DFT results

| crystal | space group | theory | remark | result |
|---|---|---|---|---|
| Sr4In6O13 (strontium indium oxide) | Iba2, orthorhombic | DFT-HSE06 | - | HSE06 Fermi surface complexity factor for electrons 0.9; m_e* (HSE06, lightest direction) 0.33 m_e; largest principal electron effective mass (HSE06) 0.38 m_e; minimum same-k energy spacing from the lowest conduction band to the next near the conduction band minimum in HSE06 1.54 eV; assured electron complexity factor (HSE06) 0.9; assured conduction-band density of states effective mass at the HSE06 level 0.34 m_e |
| MgO | Pm-3m | DFT-HSE06 | - | HSE06 Fermi surface complexity factor for electrons 1; m_e* (HSE06, lightest direction) 0.31 m_e; largest principal electron effective mass (HSE06) 0.31 m_e; assured electron complexity factor (HSE06) 1; assured conduction-band density of states effective mass at the HSE06 level 0.30 m_e |
| PrHfSbO6 | P312, trigonal | DFT-HSE06 | without spin-orbit coupling | HSE06 Fermi surface complexity factor for electrons 1; m_e* (HSE06, lightest direction) 0.44 m_e; largest principal electron effective mass (HSE06) 0.64 m_e; minimum same-k energy spacing from the lowest conduction band to the next near the conduction band minimum in HSE06 2.38 eV; assured electron complexity factor (HSE06) 1; assured conduction-band density of states effective mass at the HSE06 level 0.49 m_e |
| GaV3O9 (gallium vanadium oxide) | C2/c, monoclinic | DFT-HSE06 | - | HSE06 Fermi surface complexity factor for electrons 1.5; m_e* (HSE06, lightest direction) 2.81 m_e; largest principal electron effective mass (HSE06) 5.41 m_e; minimum same-k energy spacing from the lowest conduction band to the next near the conduction band minimum in HSE06 0.09 eV; assured electron complexity factor (HSE06) 1.5; assured conduction-band density of states effective mass at the HSE06 level 5.28 m_e |